Relaxed structures from a DFT study of the etch step (*GeH)(*Si)2Si(OH) + H2O(g) → (*GeH)(*Si)Si(OH)2 + *SiH (H2O breaking the Si-Si back bond) on Si0.5Ge0.5(100), with OH on each dimer's Si and H on its Ge, on alternate sides of the row

They can include metastable forms and reference structures, such as a clean host or a free molecule. Learned potentials proposed many of the starting structures, and made any amorphous part.

A slab (Ge28H26O5Si28), relaxed in r2SCAN+rVV10 with the first 32 atoms held:
87
Lattice="11.0667 0 0 0 11.0667 0 0 0 25" pbc="T T F"
H 3.598 0.842 6.015
H 9.121 0.841 6.005
H 4.704 1.916 6.021
H 10.257 1.954 6.036
H 0.807 3.582 6.037
H 6.372 3.599 6.016
H 1.93 4.685 6.029
H 7.483 4.721 6.046
H 9.133 6.326 6.044
H 3.584 6.371 6
H 4.724 7.489 6.036
H 10.237 7.505 6.044
H 0.831 9.102 6.049
H 6.342 9.119 6.042
H 1.928 10.234 6.016
H 7.467 10.225 6.018
Ge 2.767 0 6.959
Ge 8.3 0 6.959
Si 0 2.767 6.959
Ge 5.533 2.767 6.959
Ge 2.767 5.533 6.959
Si 8.3 5.533 6.959
Si 0 8.3 6.959
Si 5.533 8.3 6.959
Si 1.383 1.383 8.343
Ge 6.917 1.383 8.343
Si 4.15 4.15 8.343
Ge 9.683 4.15 8.343
Si 1.383 6.917 8.343
Si 6.917 6.917 8.343
Ge 4.15 9.683 8.343
Ge 9.683 9.683 8.343
Si 2.722 2.81 9.676
Si 0.048 5.515 9.703
Ge 5.535 5.53 9.72
Ge 2.756 8.277 9.742
Si 8.257 8.305 9.688
Si 5.545 11.051 9.715
Ge 0.004 0.039 9.761
Ge 8.336 2.739 9.785
Ge 4.114 1.389 10.99
Ge 9.661 6.902 10.989
Si 1.367 4.134 11.134
Si 6.937 4.162 11.058
Si 1.398 9.694 11.064
Si 9.723 1.397 11.222
Ge 4.162 6.913 11.218
Ge 6.902 9.669 11.164
Ge 5.538 2.778 12.368
Si 8.279 5.541 12.362
Ge 11.06 8.31 12.376
Si 2.767 11.057 12.365
Si 0.034 2.772 12.573
Ge 2.724 5.498 12.619
Si 5.537 8.299 12.632
Ge 8.343 11.062 12.618
Si 1.457 1.308 13.825
Si 6.988 6.846 13.845
Si 4.079 9.757 13.834
Ge 6.842 1.43 13.925
Ge 4.236 4.099 13.949
Ge 9.642 4.241 13.851
Si 9.767 9.608 13.898
Ge 1.277 6.968 13.96
Si 5.022 0.42 15.1
Ge 3.303 2.167 15.112
Ge 7.788 3.316 15.15
Si 6.084 5.075 15.138
Ge 8.8 7.787 15.121
Ge 2.251 8.883 15.127
Si 0.489 10.614 15.055
Si 10.509 6.032 15.187
H 8.365 8.177 16.544
O 0.075 0.138 16.573
H 2.947 2.484 16.585
H 8.188 2.969 16.596
H 2.651 8.563 16.579
O 5.378 10.929 16.622
O 5.779 5.447 16.723
O 10.794 5.608 16.74
H 10.987 2.056 16.905
H 10.887 4.647 16.91
H 5.314 6.267 16.907
H 1.199 2.874 16.998
O 0.239 2.965 17.021
H 5.752 0.495 17.241
H 10.753 10.573 17.185

A slab (Ge28H26O5Si28), relaxed in r2SCAN+rVV10 with the first 32 atoms held:
87
Lattice="11.0667 0 0 0 11.0667 0 0 0 25" pbc="T T F"
H 3.598 0.842 6.015
H 9.121 0.841 6.005
H 4.704 1.916 6.021
H 10.257 1.954 6.036
H 0.807 3.582 6.037
H 6.372 3.599 6.016
H 1.93 4.685 6.029
H 7.483 4.721 6.046
H 9.133 6.326 6.044
H 3.584 6.371 6
H 4.724 7.489 6.036
H 10.237 7.505 6.044
H 0.831 9.102 6.049
H 6.342 9.119 6.042
H 1.928 10.234 6.016
H 7.467 10.225 6.018
Ge 2.767 0 6.959
Ge 8.3 0 6.959
Si 0 2.767 6.959
Ge 5.533 2.767 6.959
Ge 2.767 5.533 6.959
Si 8.3 5.533 6.959
Si 0 8.3 6.959
Si 5.533 8.3 6.959
Si 1.383 1.383 8.343
Ge 6.917 1.383 8.343
Si 4.15 4.15 8.343
Ge 9.683 4.15 8.343
Si 1.383 6.917 8.343
Si 6.917 6.917 8.343
Ge 4.15 9.683 8.343
Ge 9.683 9.683 8.343
Si 2.723 2.809 9.675
Si 0.049 5.513 9.702
Ge 5.538 5.529 9.719
Ge 2.755 8.276 9.743
Si 8.257 8.306 9.686
Si 5.542 11.054 9.715
Ge 0.003 0.041 9.761
Ge 8.336 2.738 9.787
Ge 4.109 1.387 10.995
Ge 9.664 6.903 10.983
Si 1.365 4.128 11.134
Si 6.936 4.158 11.061
Si 1.398 9.698 11.062
Si 9.724 1.397 11.227
Ge 4.165 6.912 11.215
Ge 6.904 9.675 11.16
Ge 5.531 2.78 12.374
Si 8.284 5.543 12.355
Ge 11.05 8.323 12.369
Si 2.756 11.062 12.373
Si 0.046 2.757 12.584
Ge 2.729 5.488 12.611
Si 5.538 8.307 12.621
Ge 8.346 11.059 12.624
Ge 9.647 4.238 13.845
Si 6.983 6.848 13.827
Si 4.087 9.765 13.826
Si 1.444 1.281 13.857
Ge 6.848 1.439 13.926
Ge 1.296 6.982 13.929
Si 9.772 9.614 13.909
Ge 4.208 4.073 13.96
Si 5.025 0.443 15.093
Ge 7.763 3.36 15.128
Si 6.032 5.105 15.108
Si 10.533 6.038 15.139
Ge 8.798 7.781 15.103
Ge 2.263 8.887 15.117
Si 0.479 10.584 15.123
Ge 3.265 2.162 15.163
H 8.366 8.14 16.54
H 2.864 2.501 16.606
H 8.163 3.052 16.592
O 5.568 5.544 16.639
H 2.68 8.531 16.56
O 5.582 11.036 16.605
O 10.863 5.494 16.668
O 0.093 10.942 16.678
O 8.456 0.24 16.942
H 8.343 1.198 16.93
H 7.55 10.963 16.902
H 10.201 10.979 16.867
H 6.222 6.009 17.168
H 0.311 6.072 17.238
H 4.943 10.598 17.176

A slab (Ge28H26O5Si28), relaxed in r2SCAN+rVV10 with the first 32 atoms held:
87
Lattice="11.0667 0 0 0 11.0667 0 0 0 25" pbc="T T F"
H 3.598 0.842 6.015
H 9.121 0.841 6.005
H 4.704 1.916 6.021
H 10.257 1.954 6.036
H 0.807 3.582 6.037
H 6.372 3.599 6.016
H 1.93 4.685 6.029
H 7.483 4.721 6.046
H 9.133 6.326 6.044
H 3.584 6.371 6
H 4.724 7.489 6.036
H 10.237 7.505 6.044
H 0.831 9.102 6.049
H 6.342 9.119 6.042
H 1.928 10.234 6.016
H 7.467 10.225 6.018
Ge 2.767 0 6.959
Ge 8.3 0 6.959
Si 0 2.767 6.959
Ge 5.533 2.767 6.959
Ge 2.767 5.533 6.959
Si 8.3 5.533 6.959
Si 0 8.3 6.959
Si 5.533 8.3 6.959
Si 1.383 1.383 8.343
Ge 6.917 1.383 8.343
Si 4.15 4.15 8.343
Ge 9.683 4.15 8.343
Si 1.383 6.917 8.343
Si 6.917 6.917 8.343
Ge 4.15 9.683 8.343
Ge 9.683 9.683 8.343
Si 2.725 2.808 9.673
Si 0.047 5.517 9.703
Ge 5.539 5.526 9.722
Ge 2.754 8.277 9.74
Si 8.257 8.306 9.687
Si 5.549 11.051 9.715
Ge 11.063 0.043 9.761
Ge 8.333 2.738 9.786
Ge 4.12 1.391 10.988
Ge 9.66 6.906 10.99
Si 1.364 4.128 11.127
Si 6.937 4.153 11.069
Si 1.395 9.699 11.056
Si 9.71 1.394 11.228
Ge 4.169 6.919 11.211
Ge 6.91 9.674 11.167
Ge 5.543 2.765 12.388
Si 8.283 5.539 12.362
Ge 11.048 8.331 12.375
Si 2.769 11.057 12.35
Si 0.03 2.764 12.567
Ge 2.734 5.49 12.595
Si 5.541 8.309 12.626
Ge 8.334 11.065 12.649
Si 1.45 1.295 13.808
Si 6.986 6.844 13.834
Si 4.098 9.781 13.82
Ge 4.215 4.085 13.943
Ge 9.632 4.224 13.855
Ge 1.29 6.968 13.912
Si 9.77 9.617 13.936
Ge 6.825 1.423 13.979
Ge 3.247 2.186 15.125
Si 6.036 5.099 15.119
Si 10.539 6.022 15.135
Ge 8.804 7.767 15.118
Ge 2.294 8.85 15.087
Si 0.549 10.568 15.067
Si 4.981 0.446 15.158
Ge 7.764 3.338 15.168
H 2.791 2.571 16.545
H 2.671 8.524 16.544
H 8.186 3.01 16.612
O 5.549 5.555 16.637
H 8.371 8.123 16.553
O 10.892 5.48 16.662
O 0.348 10.935 16.696
O 5.337 11.061 16.697
H 10.73 0.507 16.915
H 6.103 6.193 17.095
H 0.335 6.069 17.226
H 4.536 10.933 17.248
H 2.054 10.96 17.661
O 2.921 0.002 18.086
H 2.903 0.901 18.426

A slab (Ge28H26O5Si28), relaxed in r2SCAN+rVV10 with the first 32 atoms held:
87
Lattice="11.0667 0 0 0 11.0667 0 0 0 25" pbc="T T F"
H 3.598 0.842 6.015
H 9.121 0.841 6.005
H 4.704 1.916 6.021
H 10.257 1.954 6.036
H 0.807 3.582 6.037
H 6.372 3.599 6.016
H 1.93 4.685 6.029
H 7.483 4.721 6.046
H 9.133 6.326 6.044
H 3.584 6.371 6
H 4.724 7.489 6.036
H 10.237 7.505 6.044
H 0.831 9.102 6.049
H 6.342 9.119 6.042
H 1.928 10.234 6.016
H 7.467 10.225 6.018
Ge 2.767 0 6.959
Ge 8.3 0 6.959
Si 0 2.767 6.959
Ge 5.533 2.767 6.959
Ge 2.767 5.533 6.959
Si 8.3 5.533 6.959
Si 0 8.3 6.959
Si 5.533 8.3 6.959
Si 1.383 1.383 8.343
Ge 6.917 1.383 8.343
Si 4.15 4.15 8.343
Ge 9.683 4.15 8.343
Si 1.383 6.917 8.343
Si 6.917 6.917 8.343
Ge 4.15 9.683 8.343
Ge 9.683 9.683 8.343
Si 2.722 2.81 9.676
Si 0.048 5.516 9.703
Ge 5.535 5.53 9.72
Ge 2.756 8.276 9.742
Si 8.257 8.304 9.688
Si 5.545 11.051 9.715
Ge 0.004 0.039 9.761
Ge 8.335 2.739 9.785
Ge 4.115 1.39 10.99
Ge 9.662 6.903 10.99
Si 1.367 4.135 11.134
Si 6.937 4.161 11.059
Si 1.399 9.694 11.065
Si 9.722 1.395 11.221
Ge 4.162 6.913 11.219
Ge 6.901 9.669 11.164
Ge 5.536 2.781 12.371
Si 8.279 5.541 12.362
Ge 11.06 8.311 12.378
Si 2.769 11.057 12.365
Si 0.032 2.771 12.57
Ge 2.724 5.498 12.619
Si 5.537 8.301 12.634
Ge 8.342 11.06 12.62
Si 1.456 1.309 13.819
Ge 9.641 4.238 13.849
Si 6.989 6.846 13.846
Si 4.079 9.757 13.839
Ge 6.838 1.428 13.925
Si 9.766 9.607 13.903
Ge 4.232 4.099 13.953
Ge 1.278 6.968 13.961
Si 5.015 0.425 15.105
Ge 3.293 2.169 15.116
Ge 7.786 3.314 15.149
Si 6.085 5.076 15.137
Ge 8.804 7.78 15.125
Ge 2.247 8.886 15.129
Si 0.487 10.619 15.054
Si 10.516 6.023 15.189
H 8.366 8.171 16.548
O 0.082 0.158 16.568
H 2.926 2.494 16.583
H 8.188 2.971 16.596
H 2.646 8.568 16.582
O 5.37 10.943 16.631
O 5.787 5.448 16.725
O 10.813 5.593 16.737
H 10.881 4.631 16.918
H 5.342 6.279 16.909
H 11.018 2.052 16.954
H 5.751 0.516 17.239
H 1.171 2.907 17.249
O 0.211 2.956 17.194
H 10.742 10.604 17.18

A slab (Ge28H26O5Si28), relaxed in r2SCAN+rVV10 with the first 32 atoms held:
87
Lattice="11.0667 0 0 0 11.0667 0 0 0 25" pbc="T T F"
H 3.598 0.842 6.015
H 9.121 0.841 6.005
H 4.704 1.916 6.021
H 10.257 1.954 6.036
H 0.807 3.582 6.037
H 6.372 3.599 6.016
H 1.93 4.685 6.029
H 7.483 4.721 6.046
H 9.133 6.326 6.044
H 3.584 6.371 6
H 4.724 7.489 6.036
H 10.237 7.505 6.044
H 0.831 9.102 6.049
H 6.342 9.119 6.042
H 1.928 10.234 6.016
H 7.467 10.225 6.018
Ge 2.767 0 6.959
Ge 8.3 0 6.959
Si 0 2.767 6.959
Ge 5.533 2.767 6.959
Ge 2.767 5.533 6.959
Si 8.3 5.533 6.959
Si 0 8.3 6.959
Si 5.533 8.3 6.959
Si 1.383 1.383 8.343
Ge 6.917 1.383 8.343
Si 4.15 4.15 8.343
Ge 9.683 4.15 8.343
Si 1.383 6.917 8.343
Si 6.917 6.917 8.343
Ge 4.15 9.683 8.343
Ge 9.683 9.683 8.343
Si 2.729 2.8 9.666
Si 0.036 5.544 9.693
Ge 5.537 5.529 9.72
Ge 2.741 8.279 9.742
Si 8.26 8.306 9.699
Si 5.567 11.043 9.724
Ge 11.062 0.043 9.761
Ge 8.335 2.723 9.785
Ge 4.126 1.378 10.984
Ge 9.672 6.928 11.022
Si 6.937 4.145 11.05
Si 1.369 4.16 11.073
Si 1.378 9.696 11.066
Si 9.72 1.388 11.239
Ge 4.159 6.922 11.205
Ge 6.941 9.679 11.204
Si 8.277 5.525 12.346
Si 2.76 11.05 12.344
Ge 5.541 2.761 12.373
Ge 11.054 8.354 12.44
Si 0.037 2.83 12.496
Ge 2.733 5.468 12.576
Si 5.516 8.318 12.621
Ge 8.398 11.052 12.728
Si 1.472 1.397 13.694
Si 6.915 6.791 13.781
Si 4.044 9.758 13.841
Ge 4.193 4.05 13.94
Ge 9.62 4.204 13.851
Ge 1.302 6.926 13.91
Ge 6.813 1.414 13.957
Si 9.795 9.561 14.09
H 0.497 0.503 14.377
Si 4.96 0.43 15.126
Ge 3.215 2.164 15.138
Si 6.006 5.07 15.101
Si 10.482 6.046 15.098
Ge 8.68 7.697 15.077
Ge 7.74 3.325 15.155
Ge 2.38 8.693 15.203
Si 0.31 9.764 15.926
H 8.247 7.972 16.527
H 3.03 8.108 16.472
H 2.762 2.535 16.559
H 8.157 3.004 16.603
O 5.547 5.544 16.623
O 5.315 10.933 16.646
O 0.391 0.161 16.68
O 10.815 5.855 16.731
H 0.491 5.287 16.958
H 6.082 6.227 17.038
H 10.969 7.825 17.13
H 5.765 0.473 17.239
O 10.909 8.79 17.172
H 0.351 0.067 17.637

A slab (Ge28H26O5Si28), relaxed in r2SCAN+rVV10 with the first 32 atoms held:
87
Lattice="11.0667 0 0 0 11.0667 0 0 0 25" pbc="T T F"
H 3.598 0.842 6.015
H 9.121 0.841 6.005
H 4.704 1.916 6.021
H 10.257 1.954 6.036
H 0.807 3.582 6.037
H 6.372 3.599 6.016
H 1.93 4.685 6.029
H 7.483 4.721 6.046
H 9.133 6.326 6.044
H 3.584 6.371 6
H 4.724 7.489 6.036
H 10.237 7.505 6.044
H 0.831 9.102 6.049
H 6.342 9.119 6.042
H 1.928 10.234 6.016
H 7.467 10.225 6.018
Ge 2.767 0 6.959
Ge 8.3 0 6.959
Si 0 2.767 6.959
Ge 5.533 2.767 6.959
Ge 2.767 5.533 6.959
Si 8.3 5.533 6.959
Si 0 8.3 6.959
Si 5.533 8.3 6.959
Si 1.383 1.383 8.343
Ge 6.917 1.383 8.343
Si 4.15 4.15 8.343
Ge 9.683 4.15 8.343
Si 1.383 6.917 8.343
Si 6.917 6.917 8.343
Ge 4.15 9.683 8.343
Ge 9.683 9.683 8.343
Si 2.729 2.801 9.666
Si 0.036 5.543 9.693
Ge 5.536 5.53 9.72
Ge 2.741 8.279 9.742
Si 8.261 8.305 9.7
Si 5.567 11.043 9.723
Ge 11.063 0.042 9.761
Ge 8.334 2.725 9.786
Ge 4.127 1.378 10.982
Ge 9.67 6.925 11.022
Si 6.936 4.147 11.052
Si 1.37 4.162 11.075
Si 1.379 9.695 11.067
Si 9.722 1.39 11.236
Ge 4.156 6.921 11.205
Ge 6.94 9.677 11.203
Si 2.76 11.052 12.342
Ge 5.539 2.763 12.372
Si 8.275 5.526 12.351
Ge 11.063 8.341 12.439
Si 0.034 2.833 12.496
Ge 2.731 5.47 12.582
Si 5.511 8.318 12.62
Ge 8.395 11.056 12.721
Si 1.476 1.403 13.691
Si 6.903 6.789 13.785
Si 4.044 9.763 13.84
Ge 4.192 4.048 13.942
Ge 9.62 4.206 13.85
Ge 1.296 6.917 13.925
Ge 6.814 1.417 13.953
Si 9.786 9.553 14.069
H 0.503 0.504 14.37
Si 4.963 0.433 15.122
Ge 3.215 2.164 15.142
Si 6.005 5.062 15.104
Si 10.504 6.001 15.134
Ge 8.701 7.668 15.054
Ge 7.746 3.321 15.155
Ge 2.392 8.683 15.2
Si 0.319 9.764 15.871
H 8.263 7.99 16.511
H 3.032 8.121 16.483
H 2.762 2.528 16.563
H 8.159 2.995 16.603
O 5.549 5.535 16.627
O 5.329 10.935 16.642
O 0.328 0.141 16.672
O 10.858 5.568 16.689
H 6.083 6.221 17.038
O 10.988 8.61 17.022
H 5.73 0.5 17.245
H 0.144 6.307 17.2
H 10.068 8.619 17.313
H 0.592 0.082 17.594

A slab (Ge28H26O5Si28), relaxed in r2SCAN+rVV10 with the first 32 atoms held:
87
Lattice="11.0667 0 0 0 11.0667 0 0 0 25" pbc="T T F"
H 3.598 0.842 6.015
H 9.121 0.841 6.006
H 4.704 1.916 6.021
H 10.257 1.954 6.036
H 0.807 3.582 6.037
H 6.372 3.599 6.017
H 1.93 4.685 6.029
H 7.483 4.721 6.046
H 9.133 6.326 6.044
H 3.584 6.371 6
H 4.724 7.488 6.036
H 10.237 7.505 6.044
H 0.831 9.102 6.049
H 6.342 9.119 6.042
H 1.928 10.234 6.017
H 7.467 10.225 6.018
Ge 2.767 0 6.959
Ge 8.3 0 6.959
Si 0 2.767 6.959
Ge 5.533 2.767 6.959
Ge 2.767 5.533 6.959
Si 8.3 5.533 6.959
Si 0 8.3 6.959
Si 5.533 8.3 6.959
Si 1.383 1.383 8.343
Ge 6.917 1.383 8.343
Si 4.15 4.15 8.343
Ge 9.683 4.15 8.343
Si 1.383 6.917 8.343
Si 6.917 6.917 8.343
Ge 4.15 9.683 8.343
Ge 9.683 9.683 8.343
Si 2.728 2.801 9.666
Si 0.036 5.544 9.692
Ge 5.536 5.53 9.72
Ge 2.742 8.279 9.742
Si 8.262 8.305 9.699
Si 5.566 11.043 9.724
Ge 11.063 0.041 9.761
Ge 8.335 2.724 9.786
Ge 4.124 1.378 10.984
Si 6.937 4.147 11.05
Ge 9.671 6.925 11.021
Si 1.371 4.163 11.074
Si 1.374 9.69 11.067
Si 9.72 1.387 11.237
Ge 4.157 6.922 11.205
Ge 6.941 9.678 11.202
Si 8.275 5.527 12.347
Si 2.761 11.042 12.342
Ge 5.542 2.762 12.371
Ge 11.059 8.34 12.441
Si 0.031 2.837 12.492
Ge 2.728 5.476 12.582
Si 5.518 8.316 12.619
Ge 8.398 11.051 12.723
Si 1.492 1.419 13.68
Ge 9.623 4.214 13.848
Si 6.92 6.799 13.786
Si 4.052 9.76 13.839
Ge 4.203 4.064 13.936
Ge 1.293 6.919 13.929
Ge 6.819 1.417 13.953
Si 9.792 9.552 14.077
H 0.526 0.54 14.411
Si 4.969 0.432 15.121
Ge 3.238 2.178 15.132
Si 6.016 5.074 15.101
Si 10.497 6.009 15.14
Ge 8.704 7.68 15.078
Ge 7.748 3.326 15.151
Ge 2.402 8.682 15.198
Si 0.334 9.76 15.89
H 0.461 0.892 16.43
H 8.24 7.987 16.519
H 3.042 8.125 16.48
H 2.759 2.526 16.551
H 8.163 2.999 16.599
O 5.556 5.54 16.624
O 5.318 10.934 16.642
O 10.852 5.559 16.689
O 0.317 0.036 16.841
H 6.09 6.219 17.045
O 10.991 8.593 17.013
H 0.066 6.313 17.223
H 5.673 0.502 17.27
H 10.378 8.898 17.689
